DFT results

* bare GaAs (110) substrate, C atom (bonded to 2 H, O and C; one of 4 alike) of intact adsorbed Si(OEt)4, areal coverage of 0.74 per square nanometer: r2SCAN on r2SCAN+rVV10 geometries ground-state q_Bader(C) 0.42 e, initial-state C 1s CLS range over like atoms (max − min) 0.31 eV
* (001) facet of monoclinic-phase HfO₂, fluorinated to 7.6 bridging F per nm², C atom (in C5HF6O2; bonded to H and 2 C) of reacted hexafluoroacetylacetone (enol) (split into C5HF6O2 (on Hf) and H (on O)), areal coverage of 0.95 per square nanometer: r2SCAN on r2SCAN+rVV10 geometries (remark: one of several forms of this termination; the surface is metastable, as it has a lower form; other products may be lower) ground-state q_Bader(C) 0.12 e, Bader charge of C with the core hole (hole charge included) -1.21 e, Bader electrons gained by the adsorbate upon core-hole creation (overestimates the charge transfer) 0.15
* (2×2)-O/Ru(0001) (0.25 ML, hcp hollow), C atom (in C6H6, which has no bond to the surface; bonded to H and 2 C; one of 6 alike) of reacted (benzene)(1,3-cyclohexadiene)ruthenium (split into C6H8Ru (on O and Ru) and C6H6 (with no bond to the surface)), areal coverage of 0.99 per square nanometer: r2SCAN on r2SCAN+rVV10 geometries (remark: other products may be lower) ground-state q_Bader(C) -0.11 e, initial-state C 1s CLS range over like atoms (max − min) 0.15 eV
* bare TiN(100), C atom (bonded to 3 H, and to Ti of the surface) of intact adsorbed CH3, coverage 0.86 per nm²: r2SCAN on r2SCAN+rVV10 geometries ground-state q_Bader(C) -0.39 e
* α-cristobalite SiO₂ (101) with silanol number α_OH = 4.9 nm⁻² (single silanols), C atom (in C2H7Cl2HfN2; bonded to 3 H and N; one of 2 alike) of the adsorbed product of the step O-HfCl3* + Me2NNH2 → O-HfCl2(NHNMe2)* + HCl (earlier: HfCl4 binds at O-H and loses Cl as HCl), areal coverage of 0.61 per square nanometer: r2SCAN on r2SCAN+rVV10 geometries (remark: the product may have lower forms) ground-state q_Bader(C) 0.34 e, Bader charge of C with the core hole (hole charge included) -0.78 e, Bader electrons gained by the adsorbate upon core-hole creation (overestimates the charge transfer) 0.07, initial-state C 1s CLS range over like atoms (max − min) 0.13 eV
* bare NiSi(010), in the setting Pnma, whose b is the shortest axis, C atom (bonded to H, 2 C and Ru; one of 5 alike) of intact adsorbed RuCp2, coverage 0.89 per nm²: r2SCAN on r2SCAN+rVV10 geometries (remark: the thin slab distorts; the surface is metastable, as it has a lower form; partly dissociated, with a bond stretched by over 18%) ground-state q_Bader(C) -0.07 e, Bader charge of C with the core hole (hole charge included) -1.23 e, Bader electrons gained by the adsorbate upon core-hole creation (overestimates the charge transfer) 0.77, initial-state C 1s CLS range over like atoms (max − min) 0.18 eV
* OH- and H-passivated Ge(100)-2×1 (one of each per dimer, OH lining one side of the row and H the other), C atom (in C2H5Zn; bonded to 2 H, C and Zn) of reacted ZnEt2 (split into C2H6OZn (with OH from the slab, on O) and C2H5 (on Ge)), areal coverage of 0.78 per square nanometer: r2SCAN on r2SCAN+rVV10 geometries (remark: other products may be lower) ground-state q_Bader(C) -0.28 e, Bader charge of C with the core hole (hole charge included) -1.11 e, Bader electrons gained by the adsorbate upon core-hole creation (overestimates the charge transfer) 0.21